{"formula": "Cu2CdSiTe2S2", "sg": "Fmm2, No. 42", "xc": "r2SCAN", "hole mass (harmonic mean over directions) [m_e]": 0.503, "highest zone-centre vibration of the computed cell [cm⁻¹]": 436.6, "energy of mixing from Cu2CdSiS4 and Cu2CdSiTe4 in the I-42m structure [meV/atom]": 56.06}